Relaxed structures from a DFT study of interstitial Ni at the 90° Shockley partial in Ge (Fd-3m)

They can include metastable forms and reference structures, such as a clean host or a free molecule. Learned potentials proposed many of the starting structures, and made any amorphous part.

The defect in the dipole's cell (Ge576Ni), relaxed in r2SCAN:
577
Lattice="19.6782 -19.7375 0.0104 21.9969 19.7375 -0.0297 0 0 16.0607" pbc="T T T"
Ge 20.505 -16.857 0.012
Ge 22.786 -16.018 0.012
Ge 15.727 -13.554 0.009
Ge 22.695 -13.561 0.008
Ge 18.052 -12.739 0.011
Ge 24.973 -12.695 0.006
Ge 11.008 -10.286 0.015
Ge 18.021 -10.27 0.008
Ge 24.947 -10.253 0.003
Ge 20.344 -9.451 0.006
Ge 20.374 -6.988 0.007
Ge 27.268 -6.997 -0.005
Ge 15.734 -6.156 0.001
Ge 22.699 -6.166 0.004
Ge 29.575 -6.198 0.018
Ge 8.611 -6.14 0.008
Ge 29.61 -3.754 0.028
Ge 36.328 -3.802 -0.015
Ge 15.835 -3.687 0.002
Ge 22.803 -3.704 0.004
Ge 3.828 -2.877 0.019
Ge 18.208 -2.878 0.002
Ge 25.134 -2.881 -0.004
Ge 18.522 -0.426 0.009
Ge 1.128 0.414 0.029
Ge 20.856 0.417 -0.01
Ge 35.532 2.774 0.002
Ge 7.673 2.918 -0.006
Ge 21.151 2.87 0.001
Ge 14.357 3.02 0.016
Ge 30.613 3.62 0.022
Ge 23.497 3.701 -0.001
Ge 37.819 3.715 -0.022
Ge 16.66 3.765 0.003
Ge 30.65 6.111 0.016
Ge 16.721 6.201 0.006
Ge 23.609 6.162 -0.002
Ge 33.001 6.949 -0.01
Ge 19.027 7.005 -0.002
Ge 25.951 6.974 0
Ge 25.983 9.444 -0.004
Ge 12.159 9.456 -0.013
Ge 19.047 9.453 0.001
Ge 14.458 10.253 0.024
Ge 21.351 10.279 -0.008
Ge 28.314 10.266 0.007
Ge 21.316 12.736 -0.01
Ge 28.289 12.743 -0.006
Ge 16.722 13.502 -0.014
Ge 23.619 13.563 -0.012
Ge 23.523 16.024 -0.014
Ge 18.904 16.818 -0.015
Ge 3.494 -0.414 0.08
Ge 7.949 0.45 0.071
Ge 14.433 12.686 0.059
Ge 31.919 -2.988 0.157
Ni 33.041 2.749 0.175
Ge 13.925 0.642 0.274
Ge 32.485 -0.647 0.71
Ge 11.605 0.65 1.304
Ge 34.8 -0.642 1.722
Ge 11.043 3.002 1.84
Ge 12.199 -6.078 1.942
Ge 12.234 -3.573 1.874
Ge 24.34 0.407 1.94
Ge 8.715 7.066 1.937
Ge 17.036 -16.856 2.01
Ge 19.334 -16.018 2.017
Ge 19.233 -13.56 2.015
Ge 26.124 -13.528 1.998
Ge 14.517 -12.767 2.021
Ge 21.535 -12.735 2.013
Ge 14.511 -10.277 2.009
Ge 21.501 -10.278 2.011
Ge 28.376 -10.251 1.982
Ge 16.848 -9.453 2.018
Ge 30.69 -9.498 2.003
Ge 9.839 -9.428 2.025
Ge 23.803 -9.445 2.012
Ge 30.682 -7.08 2.011
Ge 16.88 -6.975 2.021
Ge 23.829 -6.995 2.011
Ge 9.844 -6.92 2.011
Ge 19.224 -6.166 2.017
Ge 26.138 -6.181 2.004
Ge 5.033 -3.687 2.033
Ge 19.329 -3.7 2.021
Ge 26.223 -3.731 2.007
Ge 35.221 -3.029 2.013
Ge 21.678 -2.874 2.01
Ge 28.533 -2.941 2.045
Ge 7.355 -2.825 2.042
Ge 14.679 -2.814 1.987
Ge 28.779 -0.49 1.968
Ge 21.968 -0.42 1.991
Ge 17.493 0.424 2.039
Ge 39.37 0.417 1.985
Ge 4.264 2.886 2.013
Ge 17.718 2.881 2.015
Ge 24.662 2.86 1.99
Ge 27.061 3.641 1.981
Ge 34.208 3.606 2.016
Ge 20.04 3.704 2.01
Ge 6.508 3.768 1.979
Ge 13.272 3.898 1.997
Ge 27.131 6.126 1.994
Ge 34.177 6.104 1.998
Ge 20.146 6.161 2.006
Ge 13.299 6.303 2.011
Ge 29.488 6.937 2.035
Ge 15.609 7.034 2.014
Ge 22.466 6.993 2.004
Ge 29.506 9.438 2.014
Ge 15.611 9.461 2.027
Ge 22.499 9.455 2.004
Ge 17.904 10.278 2.009
Ge 24.821 10.279 2.001
Ge 17.866 12.72 2.008
Ge 24.795 12.746 1.999
Ge 20.154 13.549 2.002
Ge 27.115 13.582 2.002
Ge 20.055 15.998 1.995
Ge 22.331 16.846 1.992
Ge 22.018 19.309 2.002
Ge 32.968 -6.285 2.105
Ge 15.178 -0.384 2.085
Ge 4.669 0.435 2.087
Ge 31.66 2.685 2.098
Ge 32.953 -3.862 2.167
Ge 7.083 -0.354 2.196
Ge 31.056 0.302 2.434
Ge 11.741 -0.355 3.607
Ge 35.759 0.339 3.821
Ge 11.13 -2.763 3.909
Ge 38.176 -0.441 3.933
Ge 27.659 0.374 3.944
Ge 9.887 3.854 3.861
Ge 9.872 6.277 3.921
Ge 20.509 -16.851 4.026
Ge 22.789 -16.011 4.028
Ge 15.729 -13.582 4.019
Ge 22.689 -13.561 4.021
Ge 18.049 -12.75 4.022
Ge 24.977 -12.73 4.016
Ge 11.007 -10.286 4.031
Ge 18.022 -10.282 4.02
Ge 24.938 -10.287 4.015
Ge 20.344 -9.461 4.019
Ge 27.23 -9.47 3.998
Ge 13.338 -9.419 4.009
Ge 20.377 -6.999 4.019
Ge 27.232 -7.044 4.011
Ge 13.353 -6.916 3.986
Ge 29.542 -6.315 4.016
Ge 22.696 -6.169 4.017
Ge 8.682 -6.052 4.03
Ge 15.716 -6.127 4.027
Ge 29.566 -3.911 4.032
Ge 36.335 -3.777 4.046
Ge 22.799 -3.711 4.014
Ge 15.79 -3.646 4.034
Ge 8.67 -3.531 4.023
Ge 3.799 -2.887 4.03
Ge 18.185 -2.862 4.03
Ge 25.121 -2.888 4.01
Ge 3.476 -0.423 4.036
Ge 25.345 -0.431 3.988
Ge 1.149 0.424 4.01
Ge 20.875 0.416 4.034
Ge 28.171 2.807 4.026
Ge 35.491 2.808 3.969
Ge 14.293 2.908 3.981
Ge 21.166 2.87 4.013
Ge 7.621 3.017 4.013
Ge 16.605 3.711 4.018
Ge 23.516 3.697 3.999
Ge 37.807 3.685 3.982
Ge 16.698 6.165 4.02
Ge 23.623 6.164 4.005
Ge 33.005 6.947 4.014
Ge 19.008 6.982 4.013
Ge 25.968 6.978 3.999
Ge 12.16 7.071 4.015
Ge 19.037 9.433 4.012
Ge 12.152 9.489 4.023
Ge 26.002 9.459 4.002
Ge 14.466 10.243 4.042
Ge 21.34 10.267 4.012
Ge 28.339 10.3 4.013
Ge 21.306 12.724 4.01
Ge 28.337 12.796 4.005
Ge 16.719 13.519 4.027
Ge 23.608 13.552 4.005
Ge 23.503 16.01 3.999
Ge 18.901 16.844 3.998
Ge 18.502 -0.409 4.087
Ge 14.035 0.447 4.063
Ge 30.621 3.581 4.126
Ge 30.655 6.09 4.064
Ge 14.449 12.664 4.078
Ge 31.796 -3.017 4.192
Ge 8.049 0.628 4.299
Ge 31.223 -0.672 4.738
Ge 10.359 0.641 5.341
Ge 28.907 -0.655 5.759
Ge 39.349 0.41 5.94
Ge 10.921 2.982 5.87
Ge 17.017 -16.863 6.026
Ge 19.32 -16.029 6.033
Ge 19.224 -13.568 6.033
Ge 26.122 -13.511 6.038
Ge 14.554 -12.739 6.026
Ge 21.529 -12.743 6.031
Ge 14.528 -10.26 6.013
Ge 21.492 -10.286 6.03
Ge 28.384 -10.26 6.001
Ge 23.795 -9.46 6.022
Ge 30.684 -9.464 6.039
Ge 9.836 -9.436 6.039
Ge 16.861 -9.446 6.025
Ge 16.892 -6.976 6.022
Ge 23.815 -7.013 6.026
Ge 30.679 -7.044 6.048
Ge 9.843 -6.932 6.035
Ge 19.233 -6.167 6.025
Ge 26.12 -6.21 6.019
Ge 12.192 -6.087 6.01
Ge 26.177 -3.774 6.023
Ge 5.015 -3.708 6.027
Ge 19.342 -3.706 6.024
Ge 12.221 -3.585 5.985
Ge 28.479 -3.032 6.012
Ge 21.689 -2.875 6.024
Ge 35.169 -2.924 6.03
Ge 7.316 -2.821 6.019
Ge 34.891 -0.455 5.951
Ge 21.985 -0.423 6.036
Ge 24.319 0.42 6.017
Ge 4.269 2.9 6.025
Ge 17.705 2.873 6.028
Ge 24.636 2.872 6.018
Ge 13.232 3.743 5.998
Ge 20.037 3.697 6.017
Ge 27.011 3.681 6.012
Ge 34.318 3.664 6.014
Ge 6.519 3.792 6.041
Ge 34.232 6.143 6.011
Ge 13.267 6.188 6.006
Ge 20.143 6.158 6.019
Ge 27.113 6.152 6.016
Ge 8.732 7.045 5.956
Ge 15.574 6.989 6.029
Ge 22.468 6.981 6.014
Ge 29.469 6.958 6.044
Ge 15.594 9.429 6.047
Ge 22.499 9.444 6.015
Ge 29.499 9.45 6.025
Ge 17.896 10.245 6.021
Ge 24.821 10.264 6.012
Ge 17.869 12.686 6.018
Ge 24.789 12.732 6.009
Ge 20.148 13.554 6.014
Ge 27.106 13.563 6.01
Ge 20.058 16.012 6.01
Ge 22.339 16.851 6.007
Ge 22.037 19.318 5.98
Ge 32.979 -6.272 6.093
Ge 32.954 -3.851 6.15
Ge 14.634 -2.813 6.068
Ge 6.803 -0.383 6.128
Ge 4.5 0.433 6.067
Ge 17.322 0.429 6.096
Ge 31.996 2.797 6.12
Ge 14.895 -0.346 6.203
Ge 32.611 0.384 6.432
Ge 10.229 -0.388 7.62
Ge 10.851 -2.8 7.915
Ge 27.948 0.339 7.859
Ge 36.04 0.383 7.923
Ge 9.889 3.842 7.911
Ge 20.505 -16.855 8.042
Ge 22.786 -16.017 8.041
Ge 15.737 -13.564 8.04
Ge 22.695 -13.56 8.039
Ge 18.055 -12.736 8.042
Ge 24.974 -12.694 8.037
Ge 11.008 -10.295 8.045
Ge 18.022 -10.268 8.039
Ge 24.948 -10.252 8.034
Ge 13.345 -9.453 8.023
Ge 20.345 -9.45 8.037
Ge 27.25 -9.434 8.009
Ge 13.378 -6.964 8
Ge 20.375 -6.987 8.039
Ge 27.27 -6.995 8.026
Ge 15.732 -6.159 8.032
Ge 22.7 -6.164 8.035
Ge 8.611 -6.139 8.039
Ge 36.323 -3.798 8.012
Ge 8.527 -3.664 8.028
Ge 15.834 -3.689 8.033
Ge 22.805 -3.703 8.036
Ge 3.828 -2.876 8.05
Ge 18.207 -2.879 8.033
Ge 25.137 -2.879 8.028
Ge 18.521 -0.427 8.04
Ge 25.521 -0.435 7.962
Ge 38.343 -0.436 7.984
Ge 20.856 0.416 8.021
Ge 28.208 2.808 7.98
Ge 35.527 2.823 8.029
Ge 7.673 2.918 8.024
Ge 21.151 2.869 8.03
Ge 14.357 3.02 8.046
Ge 23.498 3.7 8.025
Ge 37.829 3.707 8.021
Ge 16.66 3.764 8.033
Ge 30.652 6.085 8.038
Ge 16.721 6.2 8.036
Ge 23.61 6.161 8.027
Ge 9.865 6.263 7.965
Ge 33 6.935 8.017
Ge 12.164 7.036 8.009
Ge 19.027 7.005 8.029
Ge 25.953 6.972 8.026
Ge 25.983 9.442 8.025
Ge 12.159 9.456 8.018
Ge 19.047 9.453 8.032
Ge 21.351 10.28 8.022
Ge 28.315 10.26 8.034
Ge 21.315 12.737 8.021
Ge 28.29 12.739 8.023
Ge 16.721 13.505 8.016
Ge 23.619 13.563 8.018
Ge 23.522 16.024 8.016
Ge 18.895 16.834 8.014
Ge 29.577 -6.194 8.05
Ge 29.611 -3.748 8.059
Ge 3.493 -0.412 8.11
Ge 1.127 0.416 8.06
Ge 7.95 0.451 8.101
Ge 30.62 3.581 8.052
Ge 14.459 10.254 8.056
Ge 14.433 12.686 8.092
Ge 31.922 -2.984 8.189
Ge 13.925 0.642 8.304
Ge 32.485 -0.641 8.718
Ge 11.605 0.65 9.334
Ge 34.797 -0.633 9.753
Ge 12.233 -3.575 9.904
Ge 11.043 3.002 9.87
Ge 17.048 -16.853 10.048
Ge 19.236 -13.557 10.047
Ge 26.125 -13.526 10.028
Ge 14.507 -12.794 10.047
Ge 21.538 -12.731 10.044
Ge 14.502 -10.296 10.039
Ge 21.504 -10.274 10.041
Ge 28.378 -10.248 10.013
Ge 16.841 -9.463 10.049
Ge 30.691 -9.495 10.034
Ge 23.807 -9.439 10.043
Ge 30.684 -7.076 10.042
Ge 23.836 -6.987 10.042
Ge 9.843 -6.923 10.04
Ge 19.221 -6.17 10.048
Ge 26.146 -6.169 10.035
Ge 12.198 -6.08 9.972
Ge 26.238 -3.716 10.038
Ge 35.223 -3.022 10.041
Ge 21.676 -2.876 10.041
Ge 14.678 -2.815 10.017
Ge 28.815 -0.451 9.998
Ge 21.967 -0.421 10.022
Ge 24.34 0.404 9.97
Ge 39.368 0.42 10.015
Ge 4.265 2.887 10.042
Ge 17.718 2.88 10.045
Ge 24.652 2.858 10.021
Ge 34.177 3.531 10.032
Ge 27.045 3.645 10.008
Ge 20.04 3.704 10.039
Ge 6.509 3.769 10.009
Ge 13.272 3.898 10.027
Ge 27.127 6.127 10.024
Ge 34.162 6.054 10.021
Ge 20.146 6.161 10.036
Ge 13.299 6.302 10.041
Ge 15.609 7.033 10.045
Ge 22.467 6.992 10.033
Ge 8.716 7.068 9.967
Ge 29.507 9.43 10.041
Ge 22.5 9.454 10.032
Ge 17.904 10.279 10.039
Ge 24.821 10.278 10.03
Ge 17.865 12.722 10.038
Ge 24.795 12.745 10.029
Ge 20.152 13.553 10.03
Ge 27.115 13.581 10.03
Ge 20.051 16.004 10.021
Ge 22.329 16.846 10.021
Ge 22.016 19.309 10.03
Ge 19.342 -16.014 10.051
Ge 9.838 -9.433 10.052
Ge 16.876 -6.982 10.052
Ge 32.97 -6.278 10.137
Ge 5.033 -3.687 10.062
Ge 19.327 -3.703 10.052
Ge 28.552 -2.913 10.076
Ge 7.354 -2.824 10.072
Ge 15.178 -0.384 10.115
Ge 4.669 0.436 10.116
Ge 17.491 0.424 10.069
Ge 31.716 2.759 10.126
Ge 29.488 6.925 10.058
Ge 15.612 9.46 10.057
Ge 32.956 -3.852 10.201
Ge 7.083 -0.354 10.226
Ge 31.109 0.354 10.463
Ge 11.741 -0.356 11.637
Ge 11.13 -2.763 11.939
Ge 35.761 0.34 11.861
Ge 9.887 3.854 11.891
Ge 15.727 -13.585 12.049
Ge 24.979 -12.727 12.046
Ge 24.941 -10.283 12.045
Ge 20.344 -9.461 12.049
Ge 27.234 -9.464 12.029
Ge 13.335 -9.423 12.037
Ge 20.377 -6.999 12.049
Ge 27.238 -7.036 12.041
Ge 13.351 -6.919 12.014
Ge 29.549 -6.302 12.046
Ge 22.697 -6.168 12.047
Ge 22.801 -3.711 12.044
Ge 25.123 -2.887 12.04
Ge 25.35 -0.43 12.018
Ge 38.178 -0.442 11.965
Ge 1.15 0.424 12.038
Ge 27.667 0.374 11.975
Ge 35.489 2.809 12.012
Ge 14.293 2.908 12.011
Ge 21.163 2.87 12.043
Ge 7.621 3.017 12.043
Ge 16.606 3.711 12.048
Ge 23.512 3.697 12.031
Ge 37.809 3.681 12.016
Ge 23.621 6.165 12.035
Ge 9.873 6.277 11.951
Ge 33.003 6.934 12.038
Ge 19.009 6.982 12.042
Ge 25.967 6.978 12.031
Ge 12.16 7.071 12.045
Ge 19.037 9.433 12.041
Ge 26.002 9.459 12.033
Ge 21.34 10.267 12.04
Ge 28.339 10.299 12.039
Ge 21.307 12.724 12.037
Ge 28.337 12.795 12.032
Ge 23.608 13.552 12.034
Ge 23.503 16.009 12.027
Ge 18.902 16.843 12.029
Ge 20.516 -16.851 12.058
Ge 22.793 -16.009 12.06
Ge 22.692 -13.558 12.052
Ge 18.048 -12.751 12.052
Ge 11.006 -10.295 12.055
Ge 18.022 -10.284 12.05
Ge 8.682 -6.052 12.059
Ge 15.714 -6.129 12.056
Ge 29.579 -3.894 12.062
Ge 36.335 -3.774 12.076
Ge 15.789 -3.647 12.064
Ge 8.669 -3.531 12.052
Ge 3.799 -2.887 12.059
Ge 18.183 -2.863 12.06
Ge 3.476 -0.423 12.064
Ge 18.5 -0.41 12.116
Ge 14.035 0.447 12.093
Ge 20.873 0.415 12.064
Ge 28.138 2.81 12.061
Ge 30.567 3.605 12.122
Ge 30.644 6.106 12.108
Ge 16.699 6.164 12.05
Ge 12.153 9.489 12.052
Ge 14.467 10.243 12.072
Ge 14.449 12.665 12.108
Ge 16.719 13.521 12.056
Ge 31.806 -2.987 12.225
Ge 8.049 0.629 12.329
Ge 31.251 -0.626 12.788
Ge 10.359 0.641 13.371
Ge 28.92 -0.644 13.793
Ge 10.921 2.982 13.9
Ge 14.529 -10.253 14.042
Ge 28.385 -10.26 14.031
Ge 26.123 -6.205 14.049
Ge 12.192 -6.086 14.039
Ge 12.221 -3.584 14.014
Ge 28.487 -3.024 14.042
Ge 7.316 -2.821 14.049
Ge 34.902 -0.466 13.988
Ge 24.318 0.421 14.045
Ge 39.354 0.407 13.97
Ge 13.232 3.742 14.028
Ge 20.036 3.697 14.049
Ge 34.319 3.692 14.048
Ge 13.267 6.187 14.037
Ge 20.143 6.158 14.05
Ge 34.232 6.162 14.045
Ge 8.732 7.045 13.986
Ge 22.468 6.982 14.045
Ge 22.499 9.444 14.045
Ge 24.821 10.265 14.043
Ge 17.87 12.686 14.047
Ge 24.789 12.732 14.039
Ge 20.15 13.549 14.042
Ge 27.106 13.563 14.039
Ge 20.062 16.005 14.037
Ge 22.34 16.85 14.037
Ge 22.041 19.317 14.008
Ge 17.02 -16.866 14.057
Ge 19.323 -16.03 14.063
Ge 19.224 -13.569 14.062
Ge 26.123 -13.511 14.068
Ge 14.554 -12.729 14.052
Ge 21.528 -12.743 14.062
Ge 21.493 -10.286 14.06
Ge 23.797 -9.459 14.052
Ge 30.684 -9.464 14.068
Ge 9.837 -9.437 14.066
Ge 16.863 -9.443 14.055
Ge 16.892 -6.974 14.052
Ge 23.817 -7.011 14.055
Ge 30.68 -7.045 14.077
Ge 9.843 -6.932 14.063
Ge 32.978 -6.271 14.121
Ge 19.234 -6.166 14.055
Ge 26.183 -3.769 14.052
Ge 5.015 -3.709 14.056
Ge 19.342 -3.705 14.054
Ge 21.689 -2.875 14.053
Ge 35.171 -2.931 14.065
Ge 14.633 -2.813 14.098
Ge 21.984 -0.423 14.064
Ge 4.5 0.432 14.096
Ge 17.321 0.429 14.126
Ge 31.979 2.838 14.075
Ge 4.27 2.899 14.057
Ge 17.705 2.873 14.058
Ge 24.63 2.874 14.051
Ge 27.002 3.683 14.054
Ge 6.52 3.792 14.072
Ge 27.11 6.155 14.052
Ge 15.574 6.989 14.059
Ge 29.461 6.974 14.086
Ge 15.594 9.428 14.076
Ge 29.496 9.461 14.056
Ge 17.896 10.244 14.05
Ge 32.953 -3.85 14.179
Ge 6.803 -0.384 14.158
Ge 14.895 -0.345 14.233
Ge 32.654 0.426 14.514
Ge 10.228 -0.388 15.65
Ge 10.851 -2.8 15.946
Ge 27.942 0.33 15.891
Ge 9.889 3.841 15.941
Ge 27.249 -9.436 16.039
Ge 13.378 -6.959 16.03
Ge 38.363 -0.457 16.014
Ge 25.515 -0.436 15.991
Ge 36.067 0.351 15.955
Ge 28.214 2.796 16.008
Ge 9.865 6.263 15.995
Ge 12.164 7.036 16.039
Ge 13.347 -9.446 16.053
Ge 8.528 -3.664 16.057
